Calculated properties

LDA run on PdPtTe2 (R3m), (11-20) surface plane, film thickness 8.0 Å (remark: doubtful: it includes the strain energy of another functional's geometry) finished: surface energy γ = 0.99 J m⁻²
revPBE+D3(BJ) run on AgSbTe2 (R-3m), (11-20) surface, 6.5 Å film finished: surface energy γ = 0.83 J m⁻²
SevenNet-l3i5 (machine-learned potential) run on ordered Ga0.5Al0.5As (R3m), (11-20) surface plane, film thickness 4.0 Å finished: surface energy γ = 0.51 J m⁻²
GGA-PBEsol run on 2H-CuGaO2 (P6_3/mmc), (10-10) surface plane, film thickness 10.2 Å (remark: doubtful: it includes the strain energy of another functional's geometry) finished: surface energy γ = 0.98 J m⁻²
GGA-PBEsol run on Ti2NO (R-3m), (11-20) surface plane, film thickness 4.5 Å finished: surface energy γ = 2.54 J m⁻²
GGA-PBEsol run on ZrAs2 (Pnma), (001) surface plane, film thickness 13.5 Å finished: surface energy γ = 1.48 J m⁻²
GGA-PBEsol run on columbite TiO2, (010) surface plane, film thickness 8.4 Å (remark: doubtful: it includes the strain energy of another functional's geometry) finished: surface energy γ = 1.02 J m⁻²; vs expt.: TiO2 (rutile, P42/mnm): mean surface energy 2.2 J/m² (calorimetry)
GGA-PBE run on RuRh5 (C2/m), (100) surface plane, film thickness 22.7 Å (remark: doubtful: it includes the strain energy of another functional's geometry) finished: surface energy γ = 2.30 J m⁻²